Formula  System  Method  Remark  Result
clean (101) face of TiO₂ in the anatase structure  surface Ti atom (bonded to 5 O, and to Cl of the adsorbate; 0.6 Å below the adsorbate-free surface's top heavy atom) beside reacted SiHCl3 (split into Cl2HSi (on O and Ti) and Cl (on Ti)), coverage 0.86 per nm²  r²SCAN ΔSCF on r²SCAN+rVV10 geometries  its lab check passed, but had no case like this; its calibration, in a metal, may not carry over; other products may be lower; less sure for a transition metal in a compound  BE(Ti 2p3/2) relative to E_vac of the surface prior to adsorption (single-line experimental calibration) 463.59 eV
TiN(100) (clean surface)  surface Ti atom (bonded to 5 N, and to P of the adsorbate; 0.1 Å below the adsorbate-free surface's top heavy atom) beside reacted PCl3 (split into Cl2P (on Ti) and Cl (on Ti)), coverage 0.86 per nm²  PBEsol ΔSCF on r²SCAN+rVV10 geometries  its lab check passed, but had no case like this; its calibration, in a metal, may not carry over; other products may be lower  Ti 2p3/2 binding energy (referenced to the Fermi level, calibrated to one measured line) 454.73 eV
bare Ti(0001)  surface Ti atom (bonded to H and 9 Ti; level with the adsorbate-free surface's top heavy atom; one of 2 alike) beside the adsorbed product of the step N2H4 → NHNH2* + H* (N2H4 dissociates at a bond to H), coverage 0.84 per nm²  PBEsol ΔSCF on r²SCAN+rVV10 geometries  its lab check passed, but had no case like this; the product may have lower forms  Ti 2p3/2 binding energy (referenced to the Fermi level, calibrated to one measured line) 453.72 eV; XPS chemical shift of Ti 2p3/2 from the substrate component -0.01 eV
bare (001) surface of C54-TiSi₂  surface Ti atom (bonded to 8 Si, and to C of the adsorbate; 0.1 Å below the adsorbate-free surface's top heavy atom; one of 2 alike) beside intact adsorbed CF, coverage 0.64 per nm²  RPBE ΔSCF on r²SCAN+rVV10 geometries  its lab check passed, but had no case like this; the thin slab distorts; the surface is metastable, as it has a lower form; its calibration, in a metal, may not carry over; at best metastable, as a reacted form is lower  Ti 2p3/2 binding energy (referenced to the Fermi level, calibrated to one measured line) 453.79 eV
monoclinic HfO2(010) between TiN(001) electrodes with 7.5 more O per nm²  Ti atom (bonded to 1 O at 1.81 Å and 5 N at 2.04 to 2.21 Å; 2.7 Å from the defect's centre; in the electrode's outer plane) at H on O's site (2.0 Å into the monoclinic HfO2(010) from the electrode's outer plane) in a stack  r²SCAN ΔSCF  atoms' shifts narrowly missed their lab check; one small model of the interface; includes a wider rearrangement of the stack; atoms move off their sites  Ti 2p3/2 BE (vs. EF, calibrated to one measured line) 455.83 eV; ΔBE of Ti 2p (reference: mean line inside the electrode, defect absent) 0.69 eV
clean Mo(110)  Ti atom (bonded to 4 I, and to 4 Mo of the surface) of intact adsorbed TiI4, coverage 0.89 per nm²  r²SCAN ΔSCF on r²SCAN+rVV10 geometries  its lab check passed, but had no case like this; partly dissociated, with a bond stretched by over 18%; its calibration, in a metal, may not carry over; at best metastable, as a reacted form is lower; less sure for a transition metal in a compound  Ti 2p3/2 binding energy (referenced to the Fermi level, calibrated to one measured line) 453.84 eV
monoclinic ZrO2(010) between TiN(001) electrodes with 5.5 more O per nm²  Ti atom (bonded to 1 O at 1.96 Å, 5 N at 2.02 to 2.35 Å and 1 F at 2.08 Å; bonded to the added F; in the electrode's outer plane) at F on O's site (2.0 Å into the monoclinic ZrO2(010) from the electrode's outer plane) in a stack  PBEsol ΔSCF on r²SCAN geometries  atoms' shifts narrowly missed their lab check; one small model of the interface  Ti 2p3/2 BE (vs. EF, calibrated to one measured line) 456.52 eV; ΔBE of Ti 2p (reference: mean line inside the electrode, defect absent) 1.03 eV; Ti 2p ΔBE (initial-state part, ref. mean BE inside the electrode without the defect) 1.13 eV; screening contribution to the Ti 2p binding-energy shift, referenced to the average inside the electrode of the defect-free stack -0.10 eV
TiN(001)/a-SiO₂/TiN(001) (+1.7 O/nm²)  Ti atom (bonded to 1 O at 1.92 Å and 4 N at 1.99 to 2.33 Å; 2.3 Å from the defect's centre; 0.3 Å outside the electrode's outer plane) at an N vacancy (in the electrode's outer plane) in a stack  LAK ΔSCF on r²SCAN geometries  atoms' shifts narrowly missed their lab check; one small model of the interface  Ti 2p3/2 BE (vs. EF, calibrated to one measured line) 455.64 eV; ΔBE of Ti 2p (reference: mean line inside the electrode, defect absent) 0.67 eV